DFT results

| Formula | Symmetry | System | measured | Functional | Remark | Result |
|---|---|---|---|---|---|---|
| Al2GaN4Y | Pm | lattice parameters set to InGaAl2N4 values | - | DFT (LDA) | - | hole mass (harmonic mean over directions) 2.472 m_e |
| GaInO6Y2 | P-6m2 | ε = +2% along [1-100], all other strain components zero | - | WC | - | hole mass (harmonic mean over directions) 1.143 m_e |
| ZrS2 | Pca21 | +1.5% uniaxial strain along [100] | - | DFT (r2SCAN) | - | hole mass (harmonic mean over directions) 0.394 m_e; energy relative to the unstrained cell 2.130 meV/atom; uniaxial stress, positive in tension 2.245 GPa |
| Ge4SSe2Te | Pm | +1% axial strain in the [010] direction | - | DFT (LDA) | - | hole mass (harmonic mean over directions) 0.609 m_e |
| SrCuF3 | P2/m | - | - | mBJ | doubtful | hole mass (harmonic mean over directions) 6.155 m_e |
| Ba2O6SnZr | P4/mmm | -0.5% axial strain in the [100] direction | - | rSCAN | - | hole mass (harmonic mean over directions) 1.409 m_e; energy relative to the unstrained cell 0.364 meV/atom; uniaxial stress, positive in tension -1.387 GPa |
| O10Ta3V | Pm | ε_biax = +1.6% in the (001) plane, all other strains zero | - | DFT (PBE) | doubtful | hole mass (harmonic mean over directions) 2.678 m_e |
| GeHf4O16SiSn2 | Pmmm | - | - | DFT (PBE) | - | hole mass (harmonic mean over directions) 1.750 m_e |
| ordered AlSe0.5S0.5 | R3m | pressurized to 1.5 GPa | - | DFT (LDA) | - | hole mass (harmonic mean over directions) 0.407 m_e |
| anti-Ruddlesden-Popper Ca4OSb2 | I4/mmm | - | - | PBE+D3 | - | hole mass (harmonic mean over directions) 0.267 m_e |
| BiLi5O | F-43m | - | - | DFT (r2SCAN) | - | hole mass (harmonic mean over directions) 0.188 m_e |
| O6SW | P4mm | - | - | DFT (PBE) | doubtful | hole mass (harmonic mean over directions) 1.465 m_e |
| silicon diselenide (SiSe2) | Ibam | -1.2% axial strain in the [001] direction | - | r²SCAN+D3(BJ) | - | hole mass (harmonic mean over directions) 1.309 m_e; energy relative to the unstrained cell 1.258 meV/atom; uniaxial stress, positive in tension -1.102 GPa |
| Mo2S5Te3W2 | Cm | -0.75% equibiaxial strain in (010) | - | PBE+D3(BJ) | - | hole mass (harmonic mean over directions) 1.204 m_e; energy relative to the unstrained cell 1.062 meV/atom; mean in-plane stress, positive in tension -0.969 GPa |
| tantalum(V) nitride (Ta3N5) | Imm2 | +3% equibiaxial strain in (001) | - | GLLB-SC | doubtful | hole mass (harmonic mean over directions) 1.252 m_e |
| MgVAsO6 | Cm | - | - | DFT (r2SCAN) | doubtful | hole mass (harmonic mean over directions) 4.167 m_e |
| ordered In0.75Ga0.25Se | P3m1 | - | - | PBE+D3(BJ) | - | hole mass (harmonic mean over directions) 0.119 m_e; shear modulus (Hill average) 14.94 GPa; Young's modulus (Hill average) 37.94 GPa; elastic constant C11 67.47 GPa; elastic constant C12 21.17 GPa |
| GaN3Y2 | P3m1 | - | - | AM05 | - | hole mass (harmonic mean over directions) 2.245 m_e |
| 6H-zinc(II) sulfide | - | - | ZnS (phase not stated): hole mass 0.57 m_e (weighted average) | GLLB-SC | - | hole mass (harmonic mean over directions) 0.446 m_e |
| ordered W0.25Mo0.75S2 | Pmm2 | ε_biax = +3% in the (010) plane, all other strains zero | - | DFT (LDA) | - | hole mass (harmonic mean over directions) 0.666 m_e |
| InNbS6Sr2 | Pmm2 | - | - | DFT (PBEsol) | doubtful: the gap is so narrow that the bands may be inverted | hole mass (harmonic mean over directions) 0.713 m_e |
| CrIn6O12 | R-3 | - | - | DFT (PBEsol) | doubtful | hole mass (harmonic mean over directions) 6.329 m_e |
| Al2AsGa2P3 | Fmm2 | +2% axial strain in the [010] direction | - | rSCAN | - | hole mass (harmonic mean over directions) 0.267 m_e |
| Cs2LiBiCl6 | P4/mmm | - | - | DFT (LDA) | doubtful | hole mass (harmonic mean over directions) 2.040 m_e |
| Ca2F6Sr | I4/mmm | -1% equibiaxial strain in (001) | - | DFT (LDA) | - | hole mass (harmonic mean over directions) 1.880 m_e; energy relative to the unstrained cell 1.566 meV/atom; mean in-plane stress, positive in tension -1.908 GPa |
| Mg6O7Sn | R-3m | - | - | r²SCAN+rVV10 | - | hole mass (harmonic mean over directions) 1.114 m_e |
| cotunnite-type strontium hydride | - | -3.6% equibiaxial strain in (001) | - | TPSS | doubtful | hole mass (harmonic mean over directions) 2.698 m_e |
| ordered Sn0.2Si0.8C | R3m | ε = +3% along [11-20], all other strain components zero | - | DFT (LDA) | - | hole mass (harmonic mean over directions) 0.611 m_e; energy relative to the unstrained cell 13.29 meV/atom; uniaxial stress, positive in tension 12.46 GPa |
| Al2LuO6Y | P-3m1 | +1.6% equibiaxial strain in (10-10) | - | DFT (PBE) | - | hole mass (harmonic mean over directions) 1.269 m_e; energy relative to the unstrained cell 5.118 meV/atom; mean in-plane stress, positive in tension 4.320 GPa |
| ordered Ge2.5Si0.5N4 | F-43m | -1% equibiaxial strain in (001) | - | DFT (PBE) | doubtful | hole mass (harmonic mean over directions) 0.701 m_e |
| Ta2O5 | Cmmm | +4.5% biaxial strain in the (001) plane, other dimensions held | - | RPBE | - | hole mass (harmonic mean over directions) 2.288 m_e |
| ordered Ga0.5Al0.5P | P3m1 | ε_biax = +2.4% in the (11-20) plane, all other strains zero | - | DFT (PBEsol) | - | hole mass (harmonic mean over directions) 0.271 m_e |